Calculated properties

According to r2SCAN meta-GGA, Ru3Al2Si2 [I4/mmm] has a mass per unit volume of 7.51 g cm⁻³, an E_compound − E_competing phases of -16 meV per atom, a cohesive energy (E_coh) of 5.81 eV per atom and a DOS at E_F of 0.29 per eV per atom.

According to r2SCAN meta-GGA, the (001) surface of V5S8 [C2/m] has a surface energy per unit area of 0.44 J/m².

According to r2SCAN meta-GGA, Ru2IrPt2Au2 [Pnma] has a ΔE_f of 0.01 eV per atom.

At the r2SCAN meta-GGA level, a neutral vacancy on the Cd sublattice (V_Cd) in BaCd4Al12S21 [Fmm2] shows a M_tot(with vacancy) − M_tot(pristine) of 0.00 μ_B.

According to r2SCAN with the RPA's correction, TiV2Tc2Ru [Cmmm] has a mean formation energy of a set of vacancies (RPA-corrected) of 3.15 eV.

According to r2SCAN meta-GGA, the (0001) surface of W3TeS5 [P31m] has a surface energy per unit area of 0.05 J/m².

At the HSE06 hybrid DFT level, Mg4Zn3O7 [C2/m] shows a theoretical direct band gap of 4.83 eV.

According to HSE06 hybrid DFT, Bi3B4Br5 [P1] has a theoretical energy gap of 1.62 eV.

According to r2SCANh, Li4Mg2GeSi3Te4Se8 [P1] has a theoretical energy gap of 2.44 eV.

According to r2SCAN+rVV10, KNa2Sc4Cu5Sn5 [P3m1] has a modulus of rigidity (G) of 16 GPa and an elastic modulus of 40 GPa.

According to r2SCAN meta-GGA, FeNi5Ge3 [P63/mcm] has a ΔE_f of -0.19 eV per atom.

At the r2SCAN meta-GGA level, CsKGe2 [P23] shows a ΔE_f of -0.29 eV per atom.

According to r2SCAN meta-GGA, AuTh2Nb3O12 [C2/c] has a bulk modulus of 114 GPa.

At the r2SCAN meta-GGA level, In2Ti4N3 [R-3m] shows a mass per unit volume of 6.49 g cm⁻³, a cohesive energy (E_coh) of 5.59 eV per atom and a DOS at E_F of 0.37 per eV per atom.

According to r2SCAN meta-GGA, PaCo5H2 [Cmmm] has a mass per unit volume of 9.97 g cm⁻³, an E_compound − E_competing phases of 154 meV per atom, a cohesive energy (E_coh) of 4.36 eV per atom and a DOS at E_F of 0.48 per eV per atom.

According to r2SCAN meta-GGA, LuNi [Cmcm] has a mean formation energy of a set of vacancies of 1.86 eV.

At the r2SCAN meta-GGA level, Ti7Pt8ZnSi8 [F-43m] shows a ΔE_f of -0.94 eV per atom.

According to derived from HSE06, and from the study of self-trapping (r2SCAN+rVV10, with the carrier's self-interaction removed), with any spin-orbit correction, Ge2BrF3 [P212121] has a theoretical bandgap with any SOC correction, minus the depth of the hole polaron level of 2.06 eV.

According to r2SCAN+rVV10, GaAlP12N22 [Pm] has a mass per unit volume of 3.64 g cm⁻³, an E_compound − E_competing phases of -2 meV per atom and a cohesive energy (E_coh) of 4.89 eV per atom.

At the r2SCAN meta-GGA level, ScAlSF4 [P4/mmm] shows a magnetic moment per atom of 0.00 μ_B/atom.

At the r2SCAN, against HSE06's band edges level, P on S's site in ZnBeS2 [I-42d] shows an acceptor ionization energy ΔE_A from the valence band edge of 1.34 eV, a deepest defect transition level, from the nearer of the VBM and CBM of 1.34 eV, a peak position of the acceptor luminescence band of 2.38 eV and a classical capture barrier of 3.33 eV.

According to r2SCAN+rVV10, W9S17 [C2/m] has a mass per unit volume of 7.59 g cm⁻³, an E_compound − E_competing phases of 70 meV per atom and a cohesive energy (E_coh) of 5.75 eV per atom.

At the r2SCAN+rVV10 level, trilithium vanadate [P-43m] shows a modulus of rigidity (G) of 41 GPa and an elastic modulus of 105 GPa.

According to DD-RSH-CAM, as a correction to r2SCAN+rVV10, the (0001) surface of CsAlMo2O8 [P-3m1] has an ionization energy (IE) calculated with the DD-RSH-CAM hybrid functional of 8.50 eV and a depth of the DD-RSH-CAM conduction band minimum below the vacuum level of 0.75 eV.

At the HSE06 hybrid DFT level, HoZnPO [P63mc] (remark: 4f levels left out) shows a theoretical energy gap of 1.62 eV.

According to r2SCAN+rVV10, Nb4MoTe4 [I4/m] has a ΔE_f of -0.45 eV per atom.

According to r2SCAN+rVV10, In2V3Cl8 [C2/m] has a theoretical energy gap of 1.23 eV.

At the r2SCAN meta-GGA level, CsNa2AlO3 [C2/m] shows a magnetic moment per atom of 0.00 μ_B/atom.

At the r2SCAN+rVV10 level, (As4SeS2)(As4S3)2 [Cm] shows a modulus of rigidity (G) of 9 GPa and an elastic modulus of 21 GPa.

At the r2SCAN meta-GGA level, Ba3Ca2Si2N6 [C2/c] shows a mass per unit volume of 4.69 g cm⁻³, an E_compound − E_competing phases of -35 meV per atom and a cohesive energy (E_coh) of 4.95 eV per atom.

At the HSE06 hybrid DFT level, NbIO6 [R-3] shows a theoretical direct band gap of 3.48 eV, a mass per unit volume of 5.20 g cm⁻³ and an E_compound − E_competing phases of 64 meV per atom.

At the r2SCAN meta-GGA level, PtGeO4(110) [Cmmm] shows a surface energy per unit area of 1.70 J/m².